the study of adsorption in HSE06+D4 (starting from r2SCAN+rVV10's structures) predicts that the (110) surface of In2GeI8 (space group C2/m) has an E_ads of CO (HSE06+D4) of -0.13 eV.
the study of adsorption in HSE06+D4 (starting from r2SCAN's structures) gives the (112) surface of LaYCu2O2Se2 (space group Pmma) (slab: large) an E_ads of CO (HSE06+D4) of -0.60 eV.
the study of adsorption in HSE06+D4 (starting from r2SCAN's structures) gives the (0001) surface of Cu2ReCl6 (space group P-3) (slab: large) an E_ads of CO (HSE06+D4) of -0.56 eV.
the study of adsorption in HSE06+D4 (starting from r2SCAN's structures) gives the (100) surface of BaCu2O2 (space group I41/amd) (slab: large) an E_ads of CO (HSE06+D4) of -1.50 eV.
the study of adsorption in HSE06+D4 (starting from r2SCAN+rVV10's structures) predicts that the (101) Cu₂Ga₂Te₃Se surface (space group C2, monoclinic) (slab: large) has an E_ads of CO (HSE06+D4) of -0.70 eV.
the study of adsorption in HSE06+D4 (starting from r2SCAN+rVV10's structures) gives the (101) Ag₂In₂Te₃S surface (space group C2, monoclinic) an E_ads of CO (HSE06+D4) of -0.32 eV.
the study of adsorption in HSE06+D4 (starting from r2SCAN+rVV10's structures) gives the (110) chalcopyrite CuGaSe₂ surface (slab: large) an E_ads of CO (HSE06+D4) of -0.66 eV.
the study of adsorption in HSE06+D4 (starting from r2SCAN's structures) predicts that the (0001) surface of Ag5F (space group P-3m1) has an E_ads of CO (HSE06+D4) of -0.67 eV.
the study of adsorption in HSE06+D4 (starting from r2SCAN+rVV10's structures) gives the (112̄3) ReBr₃ surface (space group R3̄m, rhombohedral) an E_ads of CO (HSE06+D4) of -0.34 eV.
the study of adsorption in HSE06+D4 (starting from r2SCAN+rVV10's structures) predicts that the (130) CsCuHfS₃ surface (space group Cmcm, orthorhombic) (slab: large) has an E_ads of CO (HSE06+D4) of -0.69 eV.
the study of adsorption in HSE06+D4 (starting from r2SCAN's structures) predicts that the (001) PdCu₄₇Ge₆ surface (space group P1, triclinic) has an E_ads of CO (HSE06+D4) of -1.11 eV.
the study of adsorption in HSE06+D4 (starting from r2SCAN's structures) gives the (001) surface of NaBaAgSiO4 (space group P-421m) (slab: large) an E_ads of CO (HSE06+D4) of -0.95 eV.
the study of adsorption in HSE06+D4 (starting from r2SCAN's structures) predicts that the (001) calcium ferrite-type SrIn₂O₄ surface has an E_ads of CO (HSE06+D4) of -0.49 eV.
the study of adsorption in HSE06+D4 (starting from r2SCAN's structures) gives the (001) Lu₂Te₃ surface (space group Fddd, orthorhombic) an E_ads of CO (HSE06+D4) of -0.69 eV.
the study of adsorption in HSE06+D4 (starting from r2SCAN's structures) gives the (010) surface of AgInW2O8 (space group P2/c) (slab: large) an E_ads of CO (HSE06+D4) of -0.57 eV.
the study of adsorption in HSE06+D4 (starting from r2SCAN+rVV10's structures) gives the (010) Zn₂BeTe₃ surface (space group Cc, monoclinic) (slab: large) an E_ads of CO (HSE06+D4) of -0.85 eV.
the study of adsorption in HSE06+D4 (starting from r2SCAN's structures) predicts that the (111) surface of ZnSc2Se4 (space group Fd-3m) (slab: large) has an E_ads of CO (HSE06+D4) of -0.80 eV.
the study of adsorption in HSE06+D4 (starting from r2SCAN+rVV10's structures) gives the (100) TaVO₅ surface (space group Pnma, orthorhombic) (slab: large) an E_ads of CO (HSE06+D4) of -0.56 eV.
the study of adsorption in HSE06+D4 (starting from r2SCAN's structures) gives the (0001) V₁₀Ge₅C₆ surface (space group P6̄m2, hexagonal) an E_ads of CO (HSE06+D4) of -0.48 eV.
the study of adsorption in HSE06+D4 (starting from r2SCAN+rVV10's structures) predicts that the (001) surface of ZrSnS3 (space group Pnma) has an E_ads of CO (HSE06+D4) of -0.16 eV.
the study of adsorption in HSE06+D4 (starting from r2SCAN's structures) predicts that the (001) CoScCrO₄ surface (space group P4₁22, tetragonal) (slab: large) has an E_ads of CO (HSE06+D4) of -0.80 eV.
the study of adsorption in HSE06+D4 (starting from r2SCAN's structures) predicts that the (100) Ni₄Ta₇VO₂₄ surface (space group P1, triclinic) (slab: large) (remark: on one of two sides that nearly tie) has an E_ads of CO (HSE06+D4) of -0.72 eV.
the study of adsorption in HSE06+D4 (starting from r2SCAN's structures) gives the (110) AgCuMgSiS₄ surface (space group I4̄, tetragonal) an E_ads of CO (HSE06+D4) of -0.75 eV.
the study of adsorption in HSE06+D4 (starting from r2SCAN's structures) predicts that the (100) CuGaOS surface (space group P2₁/c, monoclinic) has an E_ads of CO (HSE06+D4) of -0.54 eV.
the study of adsorption in HSE06+D4 (starting from r2SCAN+rVV10's structures) gives the (001) Cu₂TiCl₆ surface (space group P1̄, triclinic) (slab: large) an E_ads of CO (HSE06+D4) of -0.58 eV.
the study of adsorption in HSE06+D4 (starting from r2SCAN's structures) predicts that the (001) AgCu₂TaSe₄ surface (space group P4̄2m, tetragonal) (slab: large) has an E_ads of CO (HSE06+D4) of -0.90 eV.
the study of adsorption in HSE06+D4 (starting from r2SCAN's structures) gives the (001) surface of Li2Ni3O2F4 (space group C2/m) (slab: large) an E_ads of CO (HSE06+D4) of -0.55 eV.
the study of adsorption in HSE06+D4 (starting from r2SCAN's structures) gives the (0001) Mo₃Au₂N₂ surface (space group P6₃/mmc, hexagonal) an E_ads of CO (HSE06+D4) of -0.66 eV.